Computed values

| Formula | Space group | System | Method | Computed VBM–CBM gap [eV] |
|---|---|---|---|---|
| GeSi2 | P-3m1 | -2.4% equibiaxial strain in (0001) | HSE06 hybrid DFT | 0.63 |